| formula | space group | system | method | remark | result |
|---|---|---|---|---|---|
| LaPtAlO₆ | P312 | - | MS2 | - | density of states within about 0.4 eV of the Fermi level 0.651 states/eV per atom |
| tetragonal AgInS₂ | - | substitutional titanium on the indium site, 1 in 10 | PBEsol | - | substitution energy -1.24 eV |
| Ca₃Mg₄ (0001) surface | P6₃/m | 13.6 Å film | PBEsol | - | density of states within about 0.2 eV of the Fermi level 0.886 states/eV per atom |
| K₂Cd₃SnP₄ | Cm | - | PET-MAD-S 1.6+D3(BJ) (machine-learned potential) | - | volume 25.3 Å³/atom |
| CoAu₅ (101) surface | P4/mmm | 11.1 Å film | PBEsol | - | density of states within about 0.2 eV of the Fermi level 0.693 states/eV per atom; spin polarisation near the Fermi level -49.63 %; largest spin moment on one atom 1.907 μB |
| Ce₂YCd₉ | Immm | - | PBEsol | doubtful | density of states within about 0.4 eV of the Fermi level 1.765 states/eV per atom |
| RbCuCl₃ | I4/mmm | neutral oxygen in an interstitial position, 30-atom cell | optPBE-vdW | - | net spin moment of the cell 0.049 μB; largest spin moment on one atom 0.062 μB |
| Zr₂RuGe₂ | P4/mbm | neutral zirconium-site vacancy, 30-atom cell | HSE06 | - | density of states within about 0.4 eV of the Fermi level 0.390 states/eV per atom |
| Ti₂CrRh (110) surface | P4/mmm | 4.2 Å film | r2SCAN+rVV10 | - | surface energy 2.68 J/m2 |
| L10 CoPt | P4/mmm | Be substituting for Pt, 1 in 16 | HSE06 | - | density of states within about 0.4 eV of the Fermi level 0.361 states/eV per atom; spin polarisation near the Fermi level -43.27 %; net spin moment of the cell 40.31 μB; largest spin moment on one atom 2.458 μB |
| Ti3TaAl8 | Amm2 | neutral Ti vacancy (site 1 of 3), 36-atom cell, from the pure elements | PBEsol | - | formation energy 1.95 eV |
| TiIr₆Rh | Fm3̄m | substitutional cobalt on the rhodium site, 1 in 4 | HISS | - | density of states within about 0.4 eV of the Fermi level 0.531 states/eV per atom; spin polarisation near the Fermi level 14.40 %; largest spin moment on one atom 2.426 μB |